Computed values

Task: estimate the r2SCAN+rVV10 result for one Zn atom on free-standing monolayer 1T-PtSe2 with one Pt vacancy (remark: not checked against measurements; may not be converged; a trap on the path costs more to leave; from below, a trap on the path costs more to leave; the highest hop lies on one face, not in the crossing; leaving the opening costs more).
Answer: barrier to pass through the sheet from where it lands (from below) 1.68 eV

Task: estimate the rev-vdW-DF2 on r2SCAN+rVV10 geometries result for one O atom on free-standing monolayer h-BN with a four-atom hole (one N and its three neighbours) (remark: r2SCAN+rVV10 missed the one such barrier measured; bonds of the sheet break open; only between two bound sites, not for getting free; leaving the opening costs more; partly strain, at r2SCAN+rVV10's lattice constant).
Answer: barrier to pass through the sheet from where it lands 0.07 eV

Q: What does r2SCAN+rVV10 give for the F-graphene system (single atom, defect-free sheet, no substrate) (remark: r2SCAN+rVV10 missed the one such barrier measured; bonds of the sheet break open; the atom probably desorbs more easily than it passes)?
A: The barrier to pass through the sheet from where it lands is 9.28 eV.

Q: What does RPBE on r2SCAN+rVV10 geometries give for one Ta atom on free-standing monolayer 1H-MoS2 with one S vacancy in the top face, under 4% biaxial tensile strain (remark: not checked against measurements; from below, a trap on the path costs more to leave; leaving the opening costs more)?
A: The barrier to pass through the sheet from where it lands (from above) is 2.39 eV and the barrier to pass through the sheet from where it lands (from below) is 0.57 eV.

Task: estimate the HSE06+rVV10 on r2SCAN+rVV10 geometries result for one cadmium atom on an unsupported 1T-HfS2 monolayer with two sulfur vacancies, one on each side, at the closest possible distance (remark: not checked against measurements).
Answer: barrier to pass through the sheet from where it lands 2.04 eV

Task: estimate the RPBE-D3(0) on r2SCAN+rVV10 geometries result for one Cl atom on free-standing graphene with a single C vacancy whose 3 rim atoms are replaced by N (remark: r2SCAN+rVV10 missed the one such barrier measured; bonds of the sheet break open; the atom probably desorbs more easily than it passes; partly strain, at r2SCAN+rVV10's lattice constant).
Answer: barrier to pass through the sheet from where it lands 5.51 eV

Task: estimate the rev-vdW-DF2 on r2SCAN+rVV10 geometries result for single Zr atom on freestanding GaSe monolayer with one Se vacancy in the top Se layer (remark: not checked against measurements; a trap on the path costs more to leave; from below, a trap on the path costs more to leave; assumes that the spin changes freely).
Answer: barrier to pass through the sheet from where it lands (from above) 2.13 eV and barrier to pass through the sheet from where it lands (from below) 0.22 eV

Task: estimate the HSE06+rVV10 on r2SCAN+rVV10 geometries result for Nb adatom on free-standing O-doped 1H-MoTe2 monolayer (one upper-face Te replaced by O) (remark: not checked against measurements; the top is a crossing of two electronic states; a trap on the path costs more to leave; from below, a trap on the path costs more to leave; assumes that the spin changes freely).
Answer: barrier to pass through the sheet from where it lands (from above) 1.84 eV and barrier to pass through the sheet from where it lands (from below) 0.27 eV

Q: What does r2SCAN+rVV10 give for one Cs atom adsorbed on free-standing monolayer h-BN perforated by a six-atom (one-ring) hole (remark: not checked against measurements; leaving the opening costs more)?
A: The barrier to pass through the sheet from where it lands is 0.25 eV.

Q: What does RPBE-D3(0) on r2SCAN+rVV10 geometries give for one Si atom on free-standing monolayer h-BN with a four-atom hole (one B and its three neighbours) (remark: r2SCAN+rVV10 missed the one such barrier measured; bonds of the sheet break open; only between two bound sites, not for getting free; leaving the opening costs more; partly strain, at r2SCAN+rVV10's lattice constant)?
A: The barrier to pass through the sheet from where it lands is 1.52 eV.

Task: estimate the r2SCAN+rVV10 result for an individual S atom on a suspended single-layer h-BN membrane with an isolated boron monovacancy (remark: r2SCAN+rVV10 missed the one such barrier measured; only between two bound sites, not for getting free; leaving the opening costs more).
Answer: barrier to pass through the sheet from where it lands 2.68 eV

Task: estimate the RPBE on r2SCAN+rVV10 geometries result for one Pt adatom on 2% biaxially tensile-strained free-standing monolayer 1H-MoS2 with two S vacancies, one on each face, as near as they can be (remark: not checked against measurements; the top is a crossing of two electronic states; leaving the opening costs more).
Answer: barrier to pass through the sheet from where it lands 1.81 eV

Q: What does HSE06+rVV10 on r2SCAN+rVV10 geometries give for a single Na adatom on free-standing pristine monolayer 1H-WSe2 under 2% biaxial tensile strain (remark: not checked against measurements)?
A: The barrier to pass through the sheet from where it lands is 4.92 eV.